First-principles data

[SOGGA] NbCrN (P4/nmm): DOS within ~0.2 eV of EF = 0.374 states/eV per atom
[r2SCAN+SOC] Nb2VNi (Ama2), -0.8% uniaxial strain along [010]: DOS within ~0.2 eV of EF = 1.278 states/eV per atom
[DFT (PBEsol)] Pb3Hg2Te5 (R-3m): DOS within ~0.2 eV of EF = 0.234 states/eV per atom
[DFT (PBEsol)] La2Cu2AlInGa4 (Pmm2, No. 25), +0.75% (100) biaxial strain: DOS within ~0.2 eV of EF = 0.280 states/eV per atom, strain energy per atom = 1.145 meV atom⁻¹, average in-plane stress (tensile positive) = 1.280 GPa
[r2SCAN meta-GGA] Co4Ga3Ge (P4/mmm): DOS within ~0.2 eV of EF = 0.411 states/eV per atom, spin polarisation in the vicinity of the Fermi level = 27.89 %, largest single-site spin moment (m_max) = 0.762 μB
[DFT (PBEsol)] LaNiBi2 (P4/nmm), on the lattice of LaNiSb2: DOS within ~0.2 eV of EF = 0.676 states/eV per atom
[MS-PBEl] MnCo5Ga2 (I4/mmm, No. 139): DOS within ~0.2 eV of EF = 0.446 states/eV per atom, spin polarisation in the vicinity of the Fermi level = -1.84 %, largest single-site spin moment (m_max) = 3.184 μB
[DFT (PBEsol)] HfTi2Ga4 (Immm), at 16 GPa: DOS within ~0.2 eV of EF = 0.397 states/eV per atom
[DFT-LDA] GeSe2 (R-3m, No. 166): DOS within ~0.2 eV of EF = 0.442 states/eV per atom, Fermi velocity averaged over the Fermi surface = 3.456 10⁵ m/s
[rev-vdW-DF2] inverse perovskite Sc3InN: DOS within ~0.2 eV of EF = 0.477 states/eV per atom, Voigt–Reuss–Hill shear modulus = 83.59 GPa, isotropic Young's modulus in the Voigt–Reuss–Hill (VRH) scheme = 199.6 GPa, C11 = 218.5 GPa, C12 = 53.75 GPa, C44 = 84.42 GPa
[SCAN] VMnFe4 (F-43m), on the lattice of VMoFe4 (remark: doubtful): DOS within ~0.2 eV of EF = 0.505 states/eV per atom, spin polarisation in the vicinity of the Fermi level = -47.06 %, largest single-site spin moment (m_max) = 3.756 μB
[r2SCAN meta-GGA] Ge9Sn (I-4, No. 82), +1.6% biaxial strain parallel to (001), zero out-of-plane strain: DOS within ~0.2 eV of EF = 0.007 states/eV per atom, strain energy per atom = 5.098 meV atom⁻¹, average in-plane stress (tensile positive) = 2.325 GPa